Crystal  Symmetry  Theory  Result
Fe2CrO5  C2/c  r2SCAN+U  energy separation to the next valence band of the same spin 0.00 eV
Mg6CoMnO8  P4/mmm  r2SCAN+U  energy separation to the next valence band of the same spin 0.14 eV
KAg5Cl8  P-1  r2SCAN+rVV10  energy separation to the next valence band of the same spin 0.10 eV
Li2Ba2US5  C2/m  DFT-r2SCAN  energy separation to the next valence band of the same spin 0.36 eV
Li2CuMgF6  P1  DFT-r2SCAN  energy separation to the next valence band of the same spin 0.97 eV; E_VBM − E_VBM(opposite spin) 0.79 eV
cupric chromate  Imma  r2SCAN+rVV10  energy separation to the next valence band of the same spin 0.26 eV
BaEu2(PO4)2  R-3m  DFT-r2SCAN  energy separation to the next valence band of the same spin 0.00 eV
LiBa3Ru2O9  Cmcm  DFT-r2SCAN  energy separation to the next valence band of the same spin 0.00 eV
NaBiCoCl6  P-31c  r2SCAN+U+rVV10  energy separation to the next valence band of the same spin 0.09 eV
TlFe(SeO4)2  R-3  r2SCAN+U  energy separation to the next valence band of the same spin 0.00 eV
SrGeVO5  C2/c  r2SCAN+U  energy separation to the next valence band of the same spin 0.01 eV
CaLa2Cu2O6  I4/mmm  DFT-r2SCAN  energy separation to the next valence band of the same spin 0.00 eV
Bi2ZnCrO6  Cm  r2SCAN+U  energy separation to the next valence band of the same spin 0.39 eV
RbCeNiSe3  Cmcm  r2SCAN+rVV10  energy separation to the next valence band of the same spin 0.00 eV
La6Ti3S14  P3  DFT-r2SCAN  energy separation to the next valence band of the same spin 0.00 eV
Rb2BaNpTe4  P2/m  r2SCAN+rVV10  energy separation to the next valence band of the same spin 0.11 eV
Fe2TiCl8  C2/m  r2SCAN+U+rVV10  energy separation to the next valence band of the same spin 0.00 eV
Y2MnNpO8  C2/m  DFT-r2SCAN  energy separation to the next valence band of the same spin 0.17 eV
VBrCl  P3m1  r2SCAN+U+rVV10  energy separation to the next valence band of the same spin 0.00 eV
HgNiPaSe3  P-1  r2SCAN+rVV10  energy separation to the next valence band of the same spin 0.03 eV
Ce3AmZr4O14  R-3m  r2SCAN+U  energy separation to the next valence band of the same spin 0.00 eV; E_VBM − E_VBM(opposite spin) 2.64 eV
Rb3CeAc2Se6  C2/m  r2SCAN+rVV10  energy separation to the next valence band of the same spin 1.54 eV; E_VBM − E_VBM(opposite spin) 1.51 eV
Na3MnCr2O6  C2/m  r2SCAN+U  energy separation to the next valence band of the same spin 0.40 eV
Sr2BiRuO6  P2_1/c  DFT-r2SCAN  energy separation to the next valence band of the same spin 0.01 eV
SrCaV2O6  Pmc2_1  r2SCAN+U  energy separation to the next valence band of the same spin 0.00 eV
SrMn2Cl6  P-31m  r2SCAN+U+rVV10  energy separation to the next valence band of the same spin 0.15 eV
Gd2WO6  P2/c  DFT-r2SCAN  energy separation to the next valence band of the same spin 0.02 eV
La4CuAl3O12  Im-3m  DFT-r2SCAN  energy separation to the next valence band of the same spin 0.00 eV
CoTeO4  P2_1/c  r2SCAN+U  energy separation to the next valence band of the same spin 0.00 eV
MnInF5  C2/c  r2SCAN+U  energy separation to the next valence band of the same spin 0.85 eV
RbTl2MoCl8  P2/m  r2SCAN+U+rVV10  energy separation to the next valence band of the same spin 0.27 eV
KYb(C2O4)2·4H2O  C2/c  r2SCAN+rVV10  energy separation to the next valence band of the same spin 0.05 eV